First-principles data

α-cristobalite SiO2(101) with 4.9 single silanols per nm², reaction O-AlEt(OH)* + H2O → O-Al(OH)2* + C2H6 (co-reactant's ligand exchange; following O-H* + AlEt3 → O-AlEt2* + C2H6 and then O-AlEt2* + H2O → O-AlEt(OH)* + C2H6; the grafted Al is bonded to one O and one OH of the surface), 1.63 nm² cell by HSE06-D3(BJ)//r2SCAN+rVV10 with a CCSD(T) cluster correction (remark: not checked against measurements) -> reaction energy (from the separated reactants to the separated products) -1.56 eV, reaction energy (from the separated reactants to the adsorbed products, before desorption) -1.84 eV, desorption energy of the gaseous product 0.28 eV
(2×1)-reconstructed Si(100) surface with each dimer atom capped by a single H, etch step (*Si)2(*SiH)SiH + I(g) → (*Si)2(*SiH)Si• + HI(g) (I• taking H), 1.18 nm² cell by RPBE//r2SCAN+rVV10 (remark: not checked against measurements; the gas has taken charge in one state, which semilocal DFT tends to put too low; without the halogen atom's spin-orbit coupling) -> adsorption energy before reaction (negative if bound) -0.08 eV